r2SCAN molecular dynamics run on bare Si(100), with buckled dimers (p(2×2)), one impact of a neutral 25 eV H atom, incident along the normal, on a line that passes 1.79 Å from Si at the top and 0.84 Å from Si 1.4 Å below the top, slab at 0 K, at the moment of the greatest force on the projectile (remark: the pseudopotentials make the closest collision's repulsion too low; one trajectory, not a mean) finished: distance from the projectile to the nearest Si atom = 0.72 Å, depth of the projectile (below the host's highest atom, negative above it) = 3.86 Å, kinetic energy of the projectile = 1.53 eV